DFT results

DFT-LDA run on Mg₅In₂Ga [I4/mcm], (110)-oriented surface finished: surface energy σ = 0.69 J/m²